Computed values

Task: estimate the DFT-LDA result for CuSnO2 in P4mm (-2.4% biaxial strain in the (001) plane) (remark: doubtful).
Answer: electronic DOS in a window of about ±0.2 eV centered on the Fermi energy 0.290 states/eV per atom

Task: estimate the Stillinger-Weber (force field) result for Hg2STe in P3m1.
Answer: average volume per atom 29.0 Å3/atom

Q: What does DFT (PBEsol) give for hexagonal hafnium diboride (at 8 GPa)?
A: The lowest ω_opt(Γ) (< 0 if imaginary) is 469.3 1/cm.

Task: estimate the DFT (PBE) result for RuCoIr2Si8 in P2/m (+1.5% uniaxial strain along [010]).
Answer: longest Ru–X distance (X = first-shell neighbor) 2.495 Å and average lateral strain -0.639 %